Compound & Space group & Case & Method & Remark & Result \\
\hline
NaBrF$_2$ & R$\bar{3}$m & (0001) in-plane biaxial strain of -3.6% & HSE06 & doubtful: two programs disagree under PBEsol & refractive index at 193 nm 2.003; extinction coefficient at 193 nm 0.034 \\
BaSrCaFeO$_6$ & P4/nmm & - & r²SCAN+rVV10 & - & magnetic moment 0.4 μB/atom \\
Sr$_2$YScAg$_4$Zn$_4$ & C2/m & - & HSE06 & - & density of states within about 0.4 eV of the Fermi level 0.645 states/eV per atom \\
ScAuIn5 & P4/mmm & -2% uniaxial strain along [001] & PBEsol & - & volume 23 Å³/atom \\